Computed values

reaction Rh(C2H4)2(acac)* → Rh(CH3C(O)CHC(CH2)O)(C2H4)2* + H* on Rh(111) precovered with 10.2 O per nm², 1.57 nm² cell, acac: acetylacetonate by harmonic transition-state theory on RPBE//rev-vdW-DF2 (remark: any barrier to entering the layer is left out; may be too fast, as any rise to the separated fragments isn't counted) => log10 of the reactive sticking coefficient at 300 °C, neglecting site blocking by the layer -23.7
amorphous GeSe2, reaction Ge-Se + H2O → Ge-OH + H-Se of one molecule with one Ge-Se bond, at one 2.36 Å bond picked as typical, with the attacked Ge bonded to 4 Se, and the leaving Se to 2 Ge at an angle of 95° to the bond by PBE0-D3(BJ) on r2SCAN+rVV10 geometries (remark: a learned potential made the glass) => theoretical band gap at Γ of the host cell before the molecule is added 2.25 eV, theoretical Γ-point electronic gap of the cell in the initial state (molecule in place, not yet reacted) 2.24 eV, theoretical E_g (supercell, Γ, product state) 2.44 eV
additional calcium atom in the amorphous Al3O3N matrix, in charge state +2, mean value across supercells by PBEsol on r2SCAN geometries (remark: not checked against measurements; a learned potential made the glass; the glass settles at the lowest site, which raises the barrier) => energy barrier to migrate 10 Å from the most stable site 2.80 eV
α-cristobalite SiO2(101) surface with 4.9 single silanol groups per nm², band of the C-C stretch of CH bonded to two C and Mg (the lower in wavenumber of 2 such; one mode per cell) at the reacting site after the step O-SiMe3* + MgCp2 → O-Mg(C5H5)* + Si(C5H5)Me3 (earlier: SiMe3(NMe2) binds at O-H and loses NMe2 as HNMe2), slab model with a cell area of 1.6 nm² by PBEsol (remark: such values missed their lab check in r2SCAN+rVV10; the product may have lower forms) => harm. freq. 1125 cm-1
pristine Ta(110), band of the bend of CH bonded to two C and Ru (the 6th highest in wavenumber of 6 such; 3 modes per cell) at the reacting site after the step RuCp2 → Ru(C5H5)* + C5H5*, slab model with a cell area of 1.2 nm² by rev-vdW-DF2 (remark: such values missed their lab check in r2SCAN+rVV10; the product may have lower forms) => intensity-weighted mean harmonic frequency 754 cm-1
amorphous In-Zn mixed oxide with a molar In-to-Zn ratio of 1:5, Zn atom (bonded to 4 O at 1.94 to 2.15 Å), pristine, quenched model 5 by LAK on r2SCAN geometries (remark: such values missed their lab check; a learned potential made the glass) => ⁶⁷Zn quadrupolar coupling constant C_Q -26.3 MHz
a free-standing (-111) film of 6 cation layers cut from monoclinic (P21/c) ZrO2, 2×1 cell, bare, doped with 2 Al for Zr and 1 O vacancy per 89 Å² cell, dopants in the second cation layer by one-shot HSE06 on r2SCAN+rVV10 orbitals and geometries (remark: not checked against measurements) => ΔE_sol vs. corundum and monoclinic ZrO2 1.355 eV per Al
aqueous cleavage of the Ge-Ge bond of Ge(OGeH3)(GeH3)2-GeH3 (a cluster model of germanium under its native oxide) by HF, 3 additional explicit water molecules, 1 M etchant, direct pathway without adduct formation by ωB97M-V/SMD//B3LYP-D4 (remark: this method missed its lab check; ωB97M-V's barriers for Ge and SiGe are far above those from measured etch rates) => gas-phase ΔE_el part of the activation Gibbs energy at 25 °C 123.6 kJ mol⁻¹, implicit-solvent correction to the activation free energy at 25 °C -43.2 kJ mol⁻¹, ΔZPE‡ at 25 °C 4.2 kJ mol⁻¹, thermal enthalpy term in the activation free energy at 25 °C -0.8 kJ mol⁻¹, activation entropy term −TΔS‡ at 25 °C 56.2 kJ mol⁻¹
the reaction N2H4* → NH2NH* + H* on Ir(111) precovered with 1.9 hfac per nm², 1.61 nm² cell, hfac: hexafluoroacetylacetonate by harmonic transition-state theory on rev-vdW-DF2 (remark: this method missed its lab check on clean surfaces' barriers; the barrier may be too high, as the path starts above the reactants' lowest state) => log10(k_1/s⁻¹), forward step, T = 200 °C 3.1, log10(k_1/s⁻¹), forward step, T = 300 °C 4.9, log10(k_1/s⁻¹), forward step, T = 400 °C 6.2, log10 of the backward rate constant in site⁻¹ s⁻¹ at 300 °C and unit coverages 4.1
a single Bi adatom on Pt(100) by PBEsol (remark: the same calculation in r2SCAN+rVV10 missed its lab check on barriers) => hopping diffusion barrier E_hop along the lowest-barrier direction 1.070 eV
hydrolysis of the Si–Ge bond in the SiGe cluster model Si(OH)F2-GeH3 by H2O in aqueous solution, pure water, 3 explicit water molecules added, via the associative pathway by LC-ωPBE-D3(BJ)/SMD//B3LYP-D4 (remark: this method missed its lab check; the change with temperature is unreliable; ωB97M-V's barriers for Ge and SiGe are far above those from measured etch rates) => base-10 logarithm of the per-bond Eyring rate (s⁻¹) in neat water at 80 °C -1.4, base-10 logarithm of the per-bond Eyring rate (s⁻¹) in neat water at 160 °C -0.3
Pca2_1 HfO2 (001) slab in vacuum (6 cation layers), polar axis ∥ c, H2O coverage of 3 per 26 Å² cell on each face, face signs from as-cut P by r2SCAN+rVV10 (remark: not checked against measurements; the film left that phase as it relaxed, and what it became depends on the search) => cation sublattice layer spacing L1–L2 (L1 at the positive face of the polarization P) 2.777 Å, cation sublattice layer spacing L2–L3 (L1 at the positive face of the polarization P) 2.323 Å, cation sublattice layer spacing L3–L4 (L1 at the positive face of the polarization P) 2.811 Å, cation sublattice layer spacing L4–L5 (L1 at the positive face of the polarization P) 2.326 Å, cation sublattice layer spacing L5–L6 (L1 at the positive face of the polarization P) 2.777 Å
TaN (tantalum nitride) [P-6m2, hexagonal], one excess Sn atom, having replaced one N by kick-out, that N pushed off its site by r2SCAN => Sn Bader charge -0.20 e, atomic magnetic moment of tin 0 μ_B, relaxation volume 30.3 Å³, shortest Sn-N interatomic distance 2.01 Å, shortest Sn-Ta interatomic distance 2.46 Å
rutile tin dioxide [P4_2/mnm, tetragonal], Al on the Sn site (Al_Sn), net spin moment: 1 μB for charge 0, 0 μB for charge -1 by DD-r2SCAN (remark: the carrier changes its orbital on the way; from an extrapolated curve; such barriers missed their lab check, and real ones can be far lower) => classical barrier for hole capture at charge state -1 (configuration-coordinate diagram) 0.01 eV
tetragonal STO, Tc on the Ti site (Tc_Ti), charge +2, spin 1/2, about C1 symmetry, nucleus: Ti with 6 O at 1.89 to 2.01 Å, 3.94 Å from the atom with the most spin by DD-PBE0 on HSE06 geometries (remark: hardly checked against measurements for such a metal; some of the distortion may be the host's own) => ⁴⁷Ti isotropic hyperfine coupling constant 0.89 MHz, dipolar hyperfine constant T for ⁴⁷Ti (A∥ = a_iso + 2T) 0.10 MHz
θ-Al2O3 [C2/m], vacancy of O next to interstitial H, charge 0, spin 1/2, on the O site with 3 Al at a mean 1.79 Å, about Cs symmetry, nucleus: O with 3 Al at 1.76 to 1.87 Å, 3.07 Å from the atom with the most spin by DD-PBE0 on HSE06 geometries (remark: this charge is never the stable one) => isotropic part of the ¹⁷O hyperfine tensor -14.6 MHz, electron–nuclear dipolar coupling constant T for ¹⁷O (A∥ = A_iso + 2T) -2.27 MHz, ¹⁷O quadrupolar coupling constant C_Q 3.13 MHz, Voronoi spin population of the atom 0.025 electrons